{"formula": "tetragonal Mo₅VW₂(100) slab", "sg": "I4/mmm", "case": "top layer a half layer of Mo, then VW₂Mo", "xc": "DFT (r2SCAN)", "outward relaxation of surface Mo atoms relative to the slab center [Å]": -0.27}
{"formula": "tavorite FO₄PV(11-1) slab", "case": "top layer a half layer of O, then P, a half layer of O and 2 O, from the bulk band edges", "xc": "hybrid DFT (HSE06)", "VBM depth below vacuum [eV]": 11.12}